| Formula | Space group | System | Theory | Remark | Result |
|---|---|---|---|---|---|
| La4Rh3 | I-43d | - | DFT (r2SCAN) | - | theoretical band gap 0.00 eV |
| Pt2Ga3 | P63/mmc | (10-10) facet | DFT-PBEsol | - | work function 4.34 eV |
| Ca2Cu3O5 | Cmmm | - | r2SCAN+U | - | shear modulus 51 GPa; Young's modulus 135 GPa |
| GeBr2Cl2 | F-43m | - | r2SCAN+D4 | - | bulk modulus 4 GPa |
| Ga7Ti2V7O32 | P1 | - | DFT (r2SCAN) | - | theoretical band gap 2.21 eV |
| CoSbSe | Pbca | - | DFT (r2SCAN) | - | shear modulus 81 GPa; Young's modulus 196 GPa |
| ZnGaGeN3 | C222 | - | DFT (r2SCAN) | - | energy of formation -0.41 eV per atom |
| Na2TlBi3 | P-3m1 | - | r2SCAN+rVV10 | - | shear modulus 8 GPa; Young's modulus 21 GPa |
| Ba6NiIn2 | P21/c | wavelength: 633, thickness: 10 | DFT (r2SCAN) | - | least plasma energy over polarisations 0.94 eV; ratio of the second-greatest to the greatest of the three principal plasma energies 0.99; reflectance at 633 nm 50 %; plasmonic quality −ε1/ε2 at 633 nm 0.20; lightness L* 76; redness a* -3 |
| calcium cyanamide | R-3m | - | r2SCAN+rVV10 | - | net moment 0.00 μB per atom |
| Mn2PtO6 | P42/mnm | double counting: following, bands: pbesol, kelvin: 600, wavelength: 633 | PBEsol+DMFT at 600 K with no U on the anions, paramagnetic, at long wavelengths | - | long-wave refractive index by DMFT 3.23 |
| KFe2P2 | I4/mmm | double counting: fixed, bands: r2scan, kelvin: 600 | r2SCAN+DMFT at 600 K with a fixed double counting | - | resistivity's change with a tenth of the assumed scattering rate 56 % |
| Hg3SeS2 | P42/mnm | (102) surface | r2SCAN+rVV10 | perhaps lowered by a distortion | surface energy 0.25 J/m² |
| Ba2SrCa2Ge2N6 | C2/c | (110) surface | DFT (r2SCAN) | - | surface energy 0.83 J/m² |
| NaTaO2 | P63/mmc | (0001) facet | DFT (r2SCAN) | - | surface energy 1.08 J/m² |
| Rb4Mn3ZrO2F10 | P4/mmm | - | PBEsol+U, of the electrons alone, at long wavelengths | - | refractive index 1.686; birefringence 0.110 |